Computed values

compound	symmetry	system	theory	remark	result
Ag2PdY3	P-3m1	-	DFT (LDA)	-	electronic DOS in a window of about ±0.4 eV centered on the Fermi energy 0.742 states/eV per atom
Zr2TiSe3Te3	Cm	Bi substituting for Se (next to 3 Zr), 1 in 9	rVV10	-	electronic DOS in a window of about ±0.4 eV centered on the Fermi energy 0.422 states/eV per atom
Hf3Rh2In3	P31m	neutral In vacancy, 48-atom cell	DFT-PBEsol	-	electronic DOS in a window of about ±0.4 eV centered on the Fermi energy 0.496 states/eV per atom
Ca3Ga3PdSn2	P-62m	-	SCAN	-	electronic DOS in a window of about ±0.4 eV centered on the Fermi energy 0.379 states/eV per atom
Mo13Ta3	Amm2	-	DFT-HSE06	-	electronic DOS in a window of about ±0.4 eV centered on the Fermi energy 0.396 states/eV per atom
PtPdCu6	P4/mmm	-	r2SCAN+SOC	-	electronic DOS in a window of about ±0.4 eV centered on the Fermi energy 0.406 states/eV per atom
Ir5Ru9	P3m1	Cu-for-Ir substitution (site 2 of 5), x_Cu = 6.67%	vdW-DF-C09	-	electronic DOS in a window of about ±0.4 eV centered on the Fermi energy 0.911 states/eV per atom
TaSn2PtSe8	P3m1	Ga substituting for Sn (site 2 of 2), 25% Ga	rVV10	-	electronic DOS in a window of about ±0.4 eV centered on the Fermi energy 0.387 states/eV per atom
MgTi5	P-6m2	neutral Ti vacancy (site 2 of 3), 24-atom simulation cell	vdW-DF3-opt2	-	electronic DOS in a window of about ±0.4 eV centered on the Fermi energy 1.279 states/eV per atom
CaNi4O8	R-3m	Te-for-Ni substitution (site 1 of 2), 1 of 8 replaced	DFT-r2SCAN	-	electronic DOS in a window of about ±0.4 eV centered on the Fermi energy 0.270 states/eV per atom; degree of spin polarisation around EF 30.88 %; net spin magnetisation per cell 5.816 μ_B; largest on-site spin moment 1.702 μ_B
HfZr2TaSe8	P2/m	Sb substituting for Se (site 3 of 4), 1 in 16	rev-vdW-DF2	-	electronic DOS in a window of about ±0.4 eV centered on the Fermi energy 0.283 states/eV per atom
CrGaRh6	P4/mmm	neutral Ga vacancy, 32-atom simulation cell	DFT-PBEsol	-	electronic DOS in a window of about ±0.4 eV centered on the Fermi energy 1.051 states/eV per atom; degree of spin polarisation around EF 9.64 %; net spin magnetisation per cell 2.733 μ_B; largest on-site spin moment 1.205 μ_B
C2N4Ti3Zr3	Pmm2	Hf-for-Zr substitution (next to 6 N), x_Hf = 16.7%	DFT-PBEsol	-	electronic DOS in a window of about ±0.4 eV centered on the Fermi energy 0.331 states/eV per atom
IrNiCu2Al4	Cmm2	neutral Cu-on-Al antisite (site 2 of 3), 32-atom cell	DFT-HSE06	-	electronic DOS in a window of about ±0.4 eV centered on the Fermi energy 0.183 states/eV per atom
Ni2AuSn4	R-3m	-	r2SCAN+rVV10	-	electronic DOS in a window of about ±0.4 eV centered on the Fermi energy 0.347 states/eV per atom
Hf4N3	R3m	H substituting for N (site 2 of 3), 16.7% H	DFT-PBEsol	doubtful: the average over energy may be far from the value at the Fermi level itself, and can even change the other way	electronic DOS in a window of about ±0.4 eV centered on the Fermi energy 0.469 states/eV per atom
Hf2S3TaTe3	-	nanosheet	DFT-PBEsol	-	electronic DOS in a window of about ±0.4 eV centered on the Fermi energy 0.411 states/eV per atom
Ga2Ni4VZr	P4/mmm	-	MGGAC	-	electronic DOS in a window of about ±0.4 eV centered on the Fermi energy 0.684 states/eV per atom
L1₁-ordered CuPt	-	Mo-for-Pt substitution, 1 of 16 replaced	HISS	-	electronic DOS in a window of about ±0.4 eV centered on the Fermi energy 0.334 states/eV per atom
AgHfRh2	P4/mmm	neutral Hf-on-Ag antisite defect, 32-atom simulation cell	HISS	doubtful	electronic DOS in a window of about ±0.4 eV centered on the Fermi energy 0.262 states/eV per atom
Co3Si	Fm-3m	neutral Si-on-Co antisite defect (next to 8 Co), 32-atom simulation cell	DFT-r2SCAN	-	electronic DOS in a window of about ±0.4 eV centered on the Fermi energy 0.584 states/eV per atom; degree of spin polarisation around EF -40.76 %; net spin magnetisation per cell 29.71 μ_B; largest on-site spin moment 1.746 μ_B
Sn3Te4	R-3m	neutral Te interstitial, 28-atom simulation cell	rVV10	-	electronic DOS in a window of about ±0.4 eV centered on the Fermi energy 0.467 states/eV per atom
Cr12IrRh3	Fm-3	-	vdW-DF3-opt2	-	electronic DOS in a window of about ±0.4 eV centered on the Fermi energy 1.419 states/eV per atom
WTi2SiC4	Pm	neutral C vacancy (next to 2 Si and 2 W), 32-atom cell	r2SCAN+SOC	-	electronic DOS in a window of about ±0.4 eV centered on the Fermi energy 0.348 states/eV per atom
Ga6NZr10	P-31m	neutral Zr vacancy (site 3 of 3), 34-atom simulation cell	vdW-DF-C09	-	electronic DOS in a window of about ±0.4 eV centered on the Fermi energy 0.837 states/eV per atom
FeMnSi2	P21	neutral Mn vacancy, 32-atom simulation cell	DFT-HSE06	-	electronic DOS in a window of about ±0.4 eV centered on the Fermi energy 0.268 states/eV per atom; degree of spin polarisation around EF -14.12 %; net spin magnetisation per cell 29.69 μ_B; largest on-site spin moment 2.966 μ_B
Ga2MgTi	P4/mmm	-	DFT-r2SCAN	-	electronic DOS in a window of about ±0.4 eV centered on the Fermi energy 0.386 states/eV per atom
SrNbO3	Pnma	-	DFT (LDA)	-	electronic DOS in a window of about ±0.4 eV centered on the Fermi energy 0.273 states/eV per atom
Co2PtNi	I4/mmm	-	r2SCAN+rVV10	-	electronic DOS in a window of about ±0.4 eV centered on the Fermi energy 0.806 states/eV per atom; degree of spin polarisation around EF -65.39 %; largest on-site spin moment 2.085 μ_B
InS4Sc2	I41/amd	neutral In vacancy, 28-atom simulation cell	DFT-HSE06	-	electronic DOS in a window of about ±0.4 eV centered on the Fermi energy 0.130 states/eV per atom
Ta4SiSe8	F-43m	Sb substituting for Si, 1 in 4	optB88-vdW	-	electronic DOS in a window of about ±0.4 eV centered on the Fermi energy 0.553 states/eV per atom
Mg3Y	Pm-3m	-	DFT-r2SCAN	doubtful	electronic DOS in a window of about ±0.4 eV centered on the Fermi energy 0.717 states/eV per atom